Relaxed structures from a DFT study of N2O adsorbed on Mo(110) precovered with 2.3 acac per nm²

They can include metastable forms and reference structures, such as a clean host or a free molecule. Learned potentials proposed many of the starting structures, and made any amorphous part.

A slab (C20H28Mo100N2O9), relaxed in rev-vdW-DF2 with the first 50 atoms held:
159
Lattice="13.6343 0 0 -4.5448 12.8545 0 0 0 25" pbc="T T F"
Mo 0 0 6
Mo 2.727 0 6
Mo 5.454 0 6
Mo 8.181 0 6
Mo 10.907 0 6
Mo -0.909 2.571 6
Mo 1.818 2.571 6
Mo 4.545 2.571 6
Mo 7.272 2.571 6
Mo 9.998 2.571 6
Mo -1.818 5.142 6
Mo 0.909 5.142 6
Mo 3.636 5.142 6
Mo 6.363 5.142 6
Mo 9.089 5.142 6
Mo -2.727 7.713 6
Mo 0 7.713 6
Mo 2.727 7.713 6
Mo 5.454 7.713 6
Mo 8.181 7.713 6
Mo -3.636 10.284 6
Mo -0.909 10.284 6
Mo 1.818 10.284 6
Mo 4.545 10.284 6
Mo 7.272 10.284 6
Mo 0.909 1.286 8.226
Mo 3.636 1.286 8.226
Mo 6.363 1.286 8.226
Mo 9.089 1.286 8.226
Mo 11.816 1.286 8.226
Mo 0 3.856 8.226
Mo 2.727 3.856 8.226
Mo 5.454 3.856 8.226
Mo 8.181 3.856 8.226
Mo 10.907 3.856 8.226
Mo -0.909 6.427 8.226
Mo 1.818 6.427 8.226
Mo 4.545 6.427 8.226
Mo 7.272 6.427 8.226
Mo 9.999 6.427 8.226
Mo -1.818 8.998 8.226
Mo 0.909 8.998 8.226
Mo 3.636 8.998 8.226
Mo 6.363 8.998 8.226
Mo 9.089 8.998 8.226
Mo -2.727 11.569 8.226
Mo 0 11.569 8.226
Mo 2.727 11.569 8.226
Mo 5.454 11.569 8.226
Mo 8.181 11.569 8.226
Mo 2.747 0.006 10.419
Mo -0.903 2.574 10.438
Mo 3.645 5.122 10.434
Mo 9.089 5.13 10.423
Mo -1.809 5.159 10.44
Mo 0.028 7.711 10.438
Mo 2.763 7.721 10.425
Mo 8.201 7.705 10.391
Mo -0.915 10.274 10.427
Mo 7.294 10.286 10.449
Mo 0.938 12.835 10.427
Mo 3.633 12.84 10.44
Mo 1.807 2.551 10.476
Mo 4.556 2.566 10.454
Mo 7.289 2.569 10.454
Mo 10.011 2.568 10.469
Mo 0.91 5.125 10.485
Mo 6.335 5.133 10.482
Mo -2.722 7.708 10.461
Mo 5.465 7.697 10.499
Mo -3.636 10.295 10.487
Mo 1.825 10.274 10.464
Mo 4.552 10.28 10.457
Mo -4.521 12.846 10.501
Mo 6.374 12.85 10.475
Mo 3.674 1.248 12.574
Mo 1.033 1.289 12.639
Mo 6.331 1.328 12.645
Mo 10.898 3.824 12.603
Mo -0.059 3.866 12.631
Mo 8.196 3.875 12.565
Mo -0.877 6.352 12.644
Mo 1.823 6.413 12.597
Mo 7.411 6.426 12.626
Mo 10.038 6.429 12.637
Mo -1.695 8.911 12.623
Mo 3.644 8.927 12.625
Mo 6.388 8.903 12.63
Mo 0.953 8.991 12.612
Mo -0.034 11.559 12.62
Mo 5.436 11.554 12.616
Mo 9.06 1.17 12.694
Mo 11.816 1.271 12.661
Mo 2.809 3.79 12.656
Mo 5.527 3.871 12.695
Mo 4.475 6.367 12.685
Mo 9.117 9.041 12.672
Mo 2.85 11.536 12.718
Mo -2.692 11.543 12.757
Mo 8.089 11.578 12.777
O 10.536 7.994 13.811
N 9.414 10.563 13.988
O 1.095 2.932 14.118
O 9.456 2.941 14.052
O 1.346 10.715 14.096
O 7.443 0.259 14.191
O -0.314 5.276 14.346
O 5.41 5.347 14.309
O 4.246 7.823 14.29
O 6.727 11.593 14.383
C 10.632 1 14.501
C 10.774 2.477 14.507
C 5.063 0.106 14.581
C 0.902 5.922 14.635
N -3.166 11.055 14.6
C 11.746 0.035 14.659
C 2.161 3.618 14.735
C 2.098 5.078 14.676
C 6.616 5.994 14.662
C 6.618 7.454 14.71
C 5.492 8.39 14.661
C 0.347 11.507 14.725
C 6.307 0.883 14.753
H 9.678 0.622 14.929
H 4.225 0.626 15.074
H 2.932 5.532 15.224
H 7.472 7.848 15.271
H 7.603 4.227 15.424
H 11.18 4.335 15.549
H -0.069 7.644 15.496
H 4.603 10.123 15.591
C 11.24 3.249 15.72
C 7.402 5.264 15.723
C 0.765 6.963 15.724
H -0.638 9.847 15.664
H 2.802 1.85 15.766
H 1.688 7.554 15.812
C 5.342 9.34 15.824
C 12.642 0.108 15.874
H 13.164 1.074 15.912
H 7.53 2.189 15.929
C 2.728 2.933 15.94
H 12.29 3.017 15.938
H 8.366 5.76 15.903
C -0.321 10.874 15.899
H 8.86 12.175 15.858
C 6.59 1.629 16.021
H 6.296 9.831 16.056
H 5.782 2.339 16.245
H 3.725 3.334 16.172
H -1.221 11.438 16.174
H 10.623 2.99 16.6
H 6.832 5.248 16.673
H 0.561 6.478 16.697
H 4.996 8.783 16.714
H 12.037 0.003 16.794
H 2.078 3.092 16.822
H 0.368 10.845 16.765
H 6.682 0.928 16.873

A slab (C20H28Mo100N2O9), relaxed in rev-vdW-DF2 with the first 50 atoms held:
159
Lattice="13.6343 0 0 -4.5448 12.8545 0 0 0 25" pbc="T T F"
Mo 0 0 6
Mo 2.727 0 6
Mo 5.454 0 6
Mo 8.181 0 6
Mo 10.907 0 6
Mo -0.909 2.571 6
Mo 1.818 2.571 6
Mo 4.545 2.571 6
Mo 7.272 2.571 6
Mo 9.998 2.571 6
Mo -1.818 5.142 6
Mo 0.909 5.142 6
Mo 3.636 5.142 6
Mo 6.363 5.142 6
Mo 9.089 5.142 6
Mo -2.727 7.713 6
Mo 0 7.713 6
Mo 2.727 7.713 6
Mo 5.454 7.713 6
Mo 8.181 7.713 6
Mo -3.636 10.284 6
Mo -0.909 10.284 6
Mo 1.818 10.284 6
Mo 4.545 10.284 6
Mo 7.272 10.284 6
Mo 0.909 1.286 8.226
Mo 3.636 1.286 8.226
Mo 6.363 1.286 8.226
Mo 9.089 1.286 8.226
Mo 11.816 1.286 8.226
Mo 0 3.856 8.226
Mo 2.727 3.856 8.226
Mo 5.454 3.856 8.226
Mo 8.181 3.856 8.226
Mo 10.907 3.856 8.226
Mo -0.909 6.427 8.226
Mo 1.818 6.427 8.226
Mo 4.545 6.427 8.226
Mo 7.272 6.427 8.226
Mo 9.999 6.427 8.226
Mo -1.818 8.998 8.226
Mo 0.909 8.998 8.226
Mo 3.636 8.998 8.226
Mo 6.363 8.998 8.226
Mo 9.089 8.998 8.226
Mo -2.727 11.569 8.226
Mo 0 11.569 8.226
Mo 2.727 11.569 8.226
Mo 5.454 11.569 8.226
Mo 8.181 11.569 8.226
Mo 10.001 2.592 10.396
Mo 12.697 2.564 10.405
Mo 9.087 5.132 10.414
Mo 0.015 7.735 10.424
Mo 2.766 7.729 10.417
Mo 8.204 7.714 10.405
Mo -0.928 10.284 10.432
Mo 1.794 10.306 10.427
Mo -1.802 12.836 10.406
Mo 5.459 0.012 10.483
Mo 1.802 2.588 10.467
Mo 4.552 2.568 10.481
Mo 7.256 2.579 10.46
Mo -1.798 5.133 10.499
Mo 3.644 5.103 10.454
Mo 6.345 5.147 10.473
Mo 0.905 5.154 10.495
Mo -2.72 7.693 10.481
Mo 5.472 7.689 10.45
Mo 4.553 10.27 10.454
Mo 7.282 10.284 10.469
Mo 9.993 10.277 10.481
Mo -4.523 12.842 10.453
Mo 3.626 12.842 10.518
Mo 6.344 12.838 10.48
Mo 0.927 9.04 12.546
Mo 3.574 9.04 12.544
Mo 0.88 1.242 12.561
Mo 11.768 1.23 12.584
Mo 3.481 1.349 12.617
Mo 8.267 3.86 12.562
Mo 10.888 3.925 12.622
Mo 7.407 6.387 12.627
Mo 1.883 6.489 12.551
Mo 6.359 1.358 12.724
Mo 9.077 1.422 12.665
Mo -0.066 3.646 12.727
Mo 2.639 3.865 12.657
Mo 5.456 3.861 12.708
Mo 4.505 6.393 12.653
Mo 10.031 6.462 12.657
Mo -1.695 8.917 12.664
Mo 6.364 8.887 12.676
Mo 9.096 9.037 12.683
Mo -2.715 11.513 12.716
Mo 2.772 11.54 12.708
Mo 5.418 11.482 12.692
Mo 0.004 11.581 12.691
Mo 8.08 11.574 12.728
Mo -0.759 6.455 12.753
O 10.479 8.042 13.839
N 9.408 10.585 13.985
O 4.599 8.001 14.059
O 1.485 12.559 14.055
O 1.234 4.421 14.211
O 5.319 5.387 14.3
O 4.203 12.056 14.297
O 5.558 2.388 14.379
O 12.142 3.808 14.359
O 6.788 11.616 14.369
C 10.414 1.002 14.542
C 0.822 5.773 14.495
C 11.598 0.102 14.628
N -3.21 11.138 14.596
C 8.996 0.533 14.682
C 6.582 5.878 14.69
C 5.786 8.389 14.735
C 0.267 12.27 14.742
C 4.294 1.973 14.793
C 6.763 7.31 14.804
C 3.976 0.598 14.905
C -1.642 5.079 14.852
C -0.554 5.962 14.959
H 2.849 6.504 15.022
H 10.571 1.923 15.118
H 3.034 0.387 15.42
H 3.682 3.982 15.351
H 7.379 3.972 15.378
H 9.966 4.661 15.427
C 1.827 6.455 15.43
H 7.664 7.589 15.361
H -0.724 6.848 15.576
H 1.031 10.447 15.595
C 3.612 2.95 15.721
C 7.211 4.998 15.744
H 1.504 7.478 15.664
H 4.883 10.112 15.658
H 8.897 12.596 15.72
C 12.516 0.325 15.811
H 7.187 0.815 15.844
C 10.824 5.245 15.784
C 8.273 0.934 15.944
H 12.774 1.391 15.888
H 2.555 2.69 15.866
H 10.533 6.301 15.877
C 5.565 9.29 15.915
C 0.405 11.304 15.889
H 8.159 5.421 16.095
H 8.484 1.985 16.186
H 6.52 9.73 16.232
H -0.591 10.929 16.165
H 1.877 5.863 16.363
H 6.521 4.933 16.607
H 12 0.021 16.742
H 4.124 2.918 16.701
H 8.62 0.305 16.785
H 11.11 4.869 16.785
H 5.141 8.716 16.761
H 0.859 11.791 16.773

A slab (C20H28Mo100N2O9), relaxed in rev-vdW-DF2 with the first 50 atoms held:
159
Lattice="13.6343 0 0 -4.5448 12.8545 0 0 0 25" pbc="T T F"
Mo 0 0 6
Mo 2.727 0 6
Mo 5.454 0 6
Mo 8.181 0 6
Mo 10.907 0 6
Mo -0.909 2.571 6
Mo 1.818 2.571 6
Mo 4.545 2.571 6
Mo 7.272 2.571 6
Mo 9.998 2.571 6
Mo -1.818 5.142 6
Mo 0.909 5.142 6
Mo 3.636 5.142 6
Mo 6.363 5.142 6
Mo 9.089 5.142 6
Mo -2.727 7.713 6
Mo 0 7.713 6
Mo 2.727 7.713 6
Mo 5.454 7.713 6
Mo 8.181 7.713 6
Mo -3.636 10.284 6
Mo -0.909 10.284 6
Mo 1.818 10.284 6
Mo 4.545 10.284 6
Mo 7.272 10.284 6
Mo 0.909 1.286 8.226
Mo 3.636 1.286 8.226
Mo 6.363 1.286 8.226
Mo 9.089 1.286 8.226
Mo 11.816 1.286 8.226
Mo 0 3.856 8.226
Mo 2.727 3.856 8.226
Mo 5.454 3.856 8.226
Mo 8.181 3.856 8.226
Mo 10.907 3.856 8.226
Mo -0.909 6.427 8.226
Mo 1.818 6.427 8.226
Mo 4.545 6.427 8.226
Mo 7.272 6.427 8.226
Mo 9.999 6.427 8.226
Mo -1.818 8.998 8.226
Mo 0.909 8.998 8.226
Mo 3.636 8.998 8.226
Mo 6.363 8.998 8.226
Mo 9.089 8.998 8.226
Mo -2.727 11.569 8.226
Mo 0 11.569 8.226
Mo 2.727 11.569 8.226
Mo 5.454 11.569 8.226
Mo 8.181 11.569 8.226
Mo 0.017 0.01 10.447
Mo 10 2.587 10.397
Mo 12.7 2.581 10.416
Mo 9.081 5.144 10.447
Mo 0.009 7.749 10.414
Mo 2.74 7.722 10.437
Mo 8.178 7.709 10.374
Mo 10.892 7.707 10.439
Mo 1.798 10.301 10.445
Mo -1.809 12.842 10.387
Mo 5.474 0.011 10.473
Mo 1.808 2.582 10.454
Mo 4.566 2.559 10.46
Mo 7.266 2.582 10.468
Mo -1.805 5.137 10.477
Mo 0.89 5.14 10.465
Mo 3.623 5.119 10.469
Mo 6.329 5.148 10.484
Mo 5.452 7.689 10.484
Mo -3.632 10.278 10.459
Mo -0.932 10.294 10.451
Mo 4.559 10.26 10.462
Mo 7.296 10.288 10.476
Mo 3.64 12.835 10.52
Mo 6.359 12.838 10.495
Mo 0.897 1.259 12.544
Mo 0.939 9.027 12.528
Mo 3.497 1.313 12.618
Mo 11.796 1.253 12.621
Mo 2.71 3.824 12.581
Mo 8.25 3.845 12.58
Mo 10.924 3.917 12.615
Mo 7.363 6.417 12.643
Mo 9.944 6.483 12.586
Mo -0.985 6.576 12.621
Mo 3.552 8.977 12.602
Mo 9.096 9.002 12.609
Mo -2.766 11.554 12.616
Mo 6.373 1.342 12.72
Mo 9.098 1.426 12.677
Mo -0.036 3.767 12.709
Mo 5.444 3.833 12.723
Mo 1.749 6.416 12.682
Mo 4.435 6.378 12.699
Mo 6.375 8.902 12.666
Mo 2.809 11.527 12.69
Mo 5.439 11.471 12.68
Mo 0.016 11.66 12.671
Mo -1.734 8.987 12.788
Mo 8.134 11.627 12.796
N 9.505 10.531 13.936
O 1.387 4.553 14.091
O 1.56 12.528 14.057
O 4.381 7.909 14.196
O -1.385 4.279 14.293
O 5.313 5.356 14.309
O 4.235 12.044 14.291
O 5.53 2.321 14.377
O 6.8 11.564 14.385
C 11.623 0.053 14.635
C 10.446 0.974 14.56
O -2.283 9.435 14.631
N -3.001 10.735 14.644
C 9.026 0.513 14.69
C 4.258 1.847 14.743
C -1.343 5.636 14.673
C 6.558 5.906 14.682
C 5.621 8.374 14.712
C 1.282 5.812 14.752
C 6.655 7.35 14.797
C 0.382 12.178 14.759
C 4.02 0.441 14.884
C -0.086 6.286 14.873
H 10.159 5.788 15.025
H 10.609 1.878 15.162
H 7.407 4.02 15.339
H 3.087 0.188 15.396
H 3.618 3.808 15.364
H -0.167 7.237 15.411
H 7.539 7.677 15.354
C 11.116 6.051 15.524
H 1.211 10.35 15.519
H 3.267 5.849 15.637
C 3.549 2.769 15.705
C 7.264 5.05 15.709
H -2.509 7.132 15.721
H 4.742 10.107 15.656
H 8.899 12.485 15.739
C 12.547 0.261 15.819
H 7.208 0.811 15.835
H 2.49 2.498 15.814
C 8.294 0.916 15.946
H 12.859 1.315 15.875
C 2.221 6.041 15.907
C 5.448 9.298 15.89
C 0.541 11.159 15.851
H 8.241 5.472 15.977
H -0.44 10.721 16.087
H 8.515 1.963 16.195
H 2.15 7.095 16.213
H 6.41 9.758 16.158
H 11.129 5.501 16.485
H 6.645 4.989 16.625
H 4.037 2.708 16.697
H 12.018 0.002 16.755
H 8.626 0.278 16.787
H 1.943 5.409 16.772
H 5.072 8.729 16.761
H 0.961 11.615 16.766

A slab (C20H28Mo100N2O9), relaxed in rev-vdW-DF2 with the first 50 atoms held:
159
Lattice="13.6343 0 0 -4.5448 12.8545 0 0 0 25" pbc="T T F"
Mo 0 0 6
Mo 2.727 0 6
Mo 5.454 0 6
Mo 8.181 0 6
Mo 10.907 0 6
Mo -0.909 2.571 6
Mo 1.818 2.571 6
Mo 4.545 2.571 6
Mo 7.272 2.571 6
Mo 9.998 2.571 6
Mo -1.818 5.142 6
Mo 0.909 5.142 6
Mo 3.636 5.142 6
Mo 6.363 5.142 6
Mo 9.089 5.142 6
Mo -2.727 7.713 6
Mo 0 7.713 6
Mo 2.727 7.713 6
Mo 5.454 7.713 6
Mo 8.181 7.713 6
Mo -3.636 10.284 6
Mo -0.909 10.284 6
Mo 1.818 10.284 6
Mo 4.545 10.284 6
Mo 7.272 10.284 6
Mo 0.909 1.286 8.226
Mo 3.636 1.286 8.226
Mo 6.363 1.286 8.226
Mo 9.089 1.286 8.226
Mo 11.816 1.286 8.226
Mo 0 3.856 8.226
Mo 2.727 3.856 8.226
Mo 5.454 3.856 8.226
Mo 8.181 3.856 8.226
Mo 10.907 3.856 8.226
Mo -0.909 6.427 8.226
Mo 1.818 6.427 8.226
Mo 4.545 6.427 8.226
Mo 7.272 6.427 8.226
Mo 9.999 6.427 8.226
Mo -1.818 8.998 8.226
Mo 0.909 8.998 8.226
Mo 3.636 8.998 8.226
Mo 6.363 8.998 8.226
Mo 9.089 8.998 8.226
Mo -2.727 11.569 8.226
Mo 0 11.569 8.226
Mo 2.727 11.569 8.226
Mo 5.454 11.569 8.226
Mo 8.181 11.569 8.226
Mo 10.001 2.592 10.396
Mo 12.697 2.564 10.405
Mo 9.087 5.132 10.414
Mo 0.015 7.735 10.423
Mo 2.766 7.729 10.417
Mo 8.204 7.714 10.405
Mo -0.928 10.284 10.432
Mo 1.794 10.306 10.427
Mo -1.802 12.836 10.407
Mo 5.459 0.013 10.483
Mo 1.802 2.588 10.467
Mo 4.552 2.568 10.481
Mo 7.256 2.579 10.46
Mo -1.798 5.133 10.499
Mo 3.645 5.103 10.454
Mo 6.345 5.147 10.473
Mo 0.905 5.154 10.495
Mo -2.72 7.693 10.481
Mo 5.472 7.689 10.45
Mo 4.553 10.27 10.454
Mo 7.282 10.284 10.469
Mo 9.993 10.277 10.481
Mo -4.523 12.842 10.453
Mo 3.626 12.842 10.519
Mo 6.344 12.838 10.481
Mo 0.927 9.041 12.546
Mo 3.573 9.04 12.544
Mo 0.88 1.243 12.561
Mo 11.768 1.231 12.584
Mo 3.481 1.351 12.618
Mo 8.267 3.861 12.562
Mo 10.888 3.925 12.623
Mo 7.407 6.388 12.625
Mo 1.882 6.488 12.55
Mo 6.359 1.358 12.724
Mo 9.077 1.423 12.665
Mo -0.065 3.647 12.727
Mo 2.64 3.865 12.656
Mo 5.457 3.862 12.708
Mo 4.503 6.393 12.653
Mo 10.031 6.461 12.657
Mo -1.695 8.916 12.664
Mo 6.364 8.887 12.676
Mo 9.096 9.038 12.683
Mo -2.715 11.514 12.716
Mo 2.771 11.541 12.708
Mo 5.418 11.483 12.692
Mo 0.005 11.58 12.69
Mo 8.08 11.574 12.728
Mo -0.758 6.456 12.753
O 10.478 8.042 13.839
N 9.407 10.585 13.985
O 4.595 8 14.061
O 1.482 12.56 14.055
O 1.236 4.423 14.211
O 5.32 5.389 14.3
O 4.203 12.057 14.296
O 5.563 2.392 14.38
O 12.144 3.806 14.36
O 6.788 11.617 14.369
C 10.413 1.004 14.543
C 0.821 5.775 14.495
C 11.597 0.103 14.629
N -3.212 11.14 14.596
C 8.995 0.535 14.682
C 6.583 5.881 14.687
C 5.783 8.39 14.734
C 0.261 12.275 14.74
C 4.299 1.981 14.796
C 6.762 7.314 14.801
C 3.976 0.607 14.906
C -1.641 5.076 14.855
C -0.555 5.96 14.96
H 2.849 6.505 15.026
H 10.57 1.924 15.118
H 3.033 0.399 15.422
H 3.688 3.992 15.351
H 7.383 3.977 15.376
H 9.972 4.647 15.437
C 1.824 6.461 15.43
H 7.663 7.594 15.358
H -0.726 6.847 15.576
H 1.018 10.45 15.594
C 3.617 2.96 15.722
C 7.216 5.003 15.741
H 1.503 7.487 15.654
H 4.877 10.111 15.66
H 8.898 12.598 15.718
C 12.516 0.327 15.81
H 7.186 0.813 15.844
C 10.827 5.237 15.791
C 8.272 0.935 15.944
H 12.775 1.393 15.887
H 2.561 2.701 15.87
H 10.53 6.291 15.881
C 5.562 9.29 15.915
C 0.396 11.309 15.888
H 8.164 5.427 16.088
H 8.481 1.986 16.185
H 6.517 9.734 16.23
H -0.603 10.938 16.163
H 1.869 5.877 16.367
H 6.528 4.939 16.606
H 12.002 0.023 16.742
H 4.131 2.93 16.703
H 8.621 0.307 16.786
H 11.119 4.866 16.792
H 5.142 8.716 16.762
H 0.851 11.794 16.771

A slab (C20H28Mo100N2O9), relaxed in rev-vdW-DF2 with the first 50 atoms held:
159
Lattice="13.6343 0 0 -4.5448 12.8545 0 0 0 25" pbc="T T F"
Mo 0 0 6
Mo 2.727 0 6
Mo 5.454 0 6
Mo 8.181 0 6
Mo 10.907 0 6
Mo -0.909 2.571 6
Mo 1.818 2.571 6
Mo 4.545 2.571 6
Mo 7.272 2.571 6
Mo 9.998 2.571 6
Mo -1.818 5.142 6
Mo 0.909 5.142 6
Mo 3.636 5.142 6
Mo 6.363 5.142 6
Mo 9.089 5.142 6
Mo -2.727 7.713 6
Mo 0 7.713 6
Mo 2.727 7.713 6
Mo 5.454 7.713 6
Mo 8.181 7.713 6
Mo -3.636 10.284 6
Mo -0.909 10.284 6
Mo 1.818 10.284 6
Mo 4.545 10.284 6
Mo 7.272 10.284 6
Mo 0.909 1.286 8.226
Mo 3.636 1.286 8.226
Mo 6.363 1.286 8.226
Mo 9.089 1.286 8.226
Mo 11.816 1.286 8.226
Mo 0 3.856 8.226
Mo 2.727 3.856 8.226
Mo 5.454 3.856 8.226
Mo 8.181 3.856 8.226
Mo 10.907 3.856 8.226
Mo -0.909 6.427 8.226
Mo 1.818 6.427 8.226
Mo 4.545 6.427 8.226
Mo 7.272 6.427 8.226
Mo 9.999 6.427 8.226
Mo -1.818 8.998 8.226
Mo 0.909 8.998 8.226
Mo 3.636 8.998 8.226
Mo 6.363 8.998 8.226
Mo 9.089 8.998 8.226
Mo -2.727 11.569 8.226
Mo 0 11.569 8.226
Mo 2.727 11.569 8.226
Mo 5.454 11.569 8.226
Mo 8.181 11.569 8.226
Mo 0.026 -0.001 10.445
Mo 5.481 0.028 10.424
Mo 8.193 0.011 10.409
Mo 9.089 5.139 10.444
Mo -1.807 5.155 10.411
Mo 0.918 5.152 10.442
Mo 6.37 5.154 10.406
Mo -0.012 7.715 10.436
Mo 5.456 7.685 10.409
Mo 10.894 7.712 10.424
Mo -3.605 10.314 10.428
Mo 2.765 0.003 10.459
Mo 10.018 2.549 10.492
Mo 1.8 2.556 10.468
Mo 4.514 2.584 10.499
Mo 7.281 2.577 10.455
Mo 12.715 2.561 10.497
Mo 3.626 5.119 10.505
Mo 2.728 7.707 10.478
Mo 8.155 7.725 10.479
Mo -0.903 10.289 10.485
Mo 1.8 10.297 10.469
Mo 4.537 10.283 10.462
Mo 7.268 10.27 10.478
Mo 6.356 12.837 10.457
Mo 6.423 1.285 12.538
Mo -0.917 6.442 12.544
Mo 0.901 1.177 12.608
Mo 8.135 3.913 12.579
Mo 1.72 6.387 12.639
Mo 10.032 6.396 12.572
Mo 3.643 8.938 12.563
Mo -1.832 8.977 12.622
Mo 9.134 8.98 12.599
Mo 5.387 11.538 12.603
Mo 8.167 11.488 12.646
Mo -2.739 11.574 12.647
Mo 2.733 11.568 12.641
Mo 11.834 1.175 12.682
Mo 9.1 1.302 12.657
Mo 3.689 1.37 12.664
Mo -0.056 3.842 12.665
Mo 2.618 3.829 12.706
Mo 5.576 3.891 12.68
Mo 10.87 3.967 12.688
Mo 4.536 6.378 12.662
Mo 7.316 6.452 12.655
Mo 0.86 8.949 12.667
Mo 6.194 8.927 12.7
Mo 0.046 11.673 12.703
O 2.383 9.905 14.046
O 10.521 1.757 14.23
O -0.361 1.515 14.253
O 3.572 2.807 14.302
O 2.453 5.325 14.284
O 7.153 7.881 14.279
O -2.222 10.339 14.316
O 6.01 10.413 14.262
C 0.149 10.358 14.477
C 8.358 8.531 14.633
C 1.505 10.935 14.558
C -1.093 11.114 14.637
C -0.267 2.862 14.685
C 10.723 3.078 14.696
C 4.766 3.45 14.697
C 3.698 5.867 14.68
H 0.079 9.245 14.712
C 8.369 9.99 14.691
C 7.263 10.946 14.653
C 12.093 3.575 14.762
C 4.784 4.902 14.788
H 9.248 10.362 15.227
H -1.474 4.504 15.337
H 5.646 5.28 15.347
H 9.315 6.728 15.336
H 5.763 1.648 15.35
H 8.708 3.306 15.421
H 2.823 7.658 15.512
H 1.647 2.555 15.64
H 3.107 11.899 15.648
H -2.317 12.559 15.649
H 6.338 12.634 15.627
C 5.533 2.659 15.729
C 9.154 7.77 15.666
C 0.68 3.034 15.849
C 9.743 3.471 15.769
C 3.575 6.9 15.777
H 10.133 8.241 15.831
C 2.075 11.553 15.814
C 7.144 11.91 15.81
C -1.361 12.035 15.803
H 4.537 7.411 15.932
H 8.075 12.482 15.931
H -0.583 12.801 15.906
H 6.481 3.151 15.982
H 0.87 4.101 16.033
H 9.853 4.532 16.034
H 1.475 12.413 16.133
H 8.605 7.745 16.627
H 2.081 10.808 16.631
H 4.929 2.557 16.651
H 9.905 2.861 16.678
H 3.272 6.42 16.727
H 6.927 11.361 16.746
H -1.414 11.454 16.744
H 0.245 2.586 16.761
O 9.677 10.552 17.971
N -3.935 11.721 18.195
N -3.912 12.837 18.402

A slab (C20H28Mo100N2O9), relaxed in rev-vdW-DF2 with the first 50 atoms held:
159
Lattice="13.6343 0 0 -4.5448 12.8545 0 0 0 27.5" pbc="T T F"
Mo 0 0 6
Mo 2.727 0 6
Mo 5.454 0 6
Mo 8.181 0 6
Mo 10.907 0 6
Mo -0.909 2.571 6
Mo 1.818 2.571 6
Mo 4.545 2.571 6
Mo 7.272 2.571 6
Mo 9.998 2.571 6
Mo -1.818 5.142 6
Mo 0.909 5.142 6
Mo 3.636 5.142 6
Mo 6.363 5.142 6
Mo 9.089 5.142 6
Mo -2.727 7.713 6
Mo 0 7.713 6
Mo 2.727 7.713 6
Mo 5.454 7.713 6
Mo 8.181 7.713 6
Mo -3.636 10.284 6
Mo -0.909 10.284 6
Mo 1.818 10.284 6
Mo 4.545 10.284 6
Mo 7.272 10.284 6
Mo 0.909 1.286 8.226
Mo 3.636 1.286 8.226
Mo 6.363 1.286 8.226
Mo 9.089 1.286 8.226
Mo 11.816 1.286 8.226
Mo 0 3.856 8.226
Mo 2.727 3.856 8.226
Mo 5.454 3.856 8.226
Mo 8.181 3.856 8.226
Mo 10.907 3.856 8.226
Mo -0.909 6.427 8.226
Mo 1.818 6.427 8.226
Mo 4.545 6.427 8.226
Mo 7.272 6.427 8.226
Mo 9.999 6.427 8.226
Mo -1.818 8.998 8.226
Mo 0.909 8.998 8.226
Mo 3.636 8.998 8.226
Mo 6.363 8.998 8.226
Mo 9.089 8.998 8.226
Mo -2.727 11.569 8.226
Mo 0 11.569 8.226
Mo 2.727 11.569 8.226
Mo 5.454 11.569 8.226
Mo 8.181 11.569 8.226
Mo 2.75 0.022 10.43
Mo 7.269 2.548 10.44
Mo 3.654 5.146 10.429
Mo -1.806 5.175 10.431
Mo 2.736 7.688 10.41
Mo 8.176 7.698 10.443
Mo 10.901 7.718 10.415
Mo 7.3 10.313 10.422
Mo 3.646 12.85 10.442
Mo 0.941 12.85 10.436
Mo 0.025 0.011 10.469
Mo 10.94 0 10.46
Mo 1.792 2.576 10.493
Mo 4.54 2.578 10.45
Mo 10.002 2.566 10.481
Mo 12.711 2.56 10.475
Mo 0.908 5.114 10.488
Mo 6.37 5.127 10.461
Mo 9.091 5.133 10.47
Mo 0.007 7.718 10.464
Mo 5.435 7.714 10.475
Mo -3.633 10.288 10.476
Mo -0.926 10.3 10.469
Mo 1.818 10.292 10.469
Mo 4.539 10.275 10.488
Mo 3.695 1.251 12.536
Mo 0.92 8.954 12.543
Mo 6.397 1.238 12.574
Mo 9.039 1.283 12.605
Mo 5.433 3.839 12.597
Mo 10.915 3.835 12.642
Mo -0.96 6.391 12.62
Mo 1.807 6.378 12.617
Mo 7.259 6.427 12.585
Mo 9.999 6.395 12.63
Mo -1.892 8.908 12.646
Mo 6.396 8.982 12.612
Mo 9.084 8.986 12.602
Mo -0.031 11.541 12.648
Mo 5.403 11.459 12.624
Mo 11.763 1.167 12.685
Mo 0.952 1.342 12.659
Mo 8.109 3.777 12.694
Mo -0.05 3.886 12.671
Mo 2.855 3.886 12.703
Mo 4.62 6.428 12.658
Mo 3.477 8.907 12.674
Mo 2.717 11.534 12.695
Mo -2.705 11.646 12.709
Mo 8.175 11.558 12.651
O -0.378 9.869 14.036
O 8.556 5.519 14.074
O 1.09 2.915 14.162
O 10.438 1.297 14.326
O -0.289 5.329 14.322
O 4.365 7.854 14.291
O 3.085 10.293 14.339
O 8.643 10.303 14.319
C 9.721 3.556 14.476
C 9.84 5.027 14.534
C -2.615 10.317 14.472
C -1.26 10.905 14.543
C 10.834 2.613 14.629
C 5.549 8.541 14.629
C 5.519 10.018 14.596
C 4.325 10.911 14.609
C -3.859 11.075 14.641
C 0.941 5.939 14.659
H -2.67 9.211 14.724
H 8.701 3.148 14.757
C 2.17 3.602 14.751
C 2.093 5.052 14.772
H 6.353 10.435 15.174
H 2.93 5.498 15.321
H 3.157 1.821 15.439
H 6.47 6.805 15.534
H 0.001 7.711 15.464
H 10.193 6.856 15.622
H 0.342 11.865 15.634
H 3.415 12.578 15.636
H 12.598 1.938 15.659
C 0.796 7 15.729
C 6.317 7.875 15.747
H 8.54 12.482 15.687
C 11.794 2.677 15.791
C 2.894 2.826 15.811
C 10.326 5.771 15.758
H 1.735 7.564 15.843
C -0.693 11.529 15.798
C 4.234 11.857 15.787
C -4.125 11.977 15.822
H 12.264 3.665 15.868
H 11.395 5.586 15.918
H 7.298 8.352 15.881
H 5.166 12.425 15.906
H -3.356 12.752 15.93
H 3.826 3.336 16.092
H -1.288 12.4 16.101
H -0.699 10.794 16.625
H 11.262 2.455 16.735
H 2.262 2.715 16.713
H 9.758 5.454 16.651
H 0.545 6.534 16.702
H 5.745 7.963 16.692
H 4.036 11.283 16.711
H 9.467 11.386 16.757
N 7.583 5.899 18.517
N 7.583 6.932 18.986
O 7.582 8.016 19.477
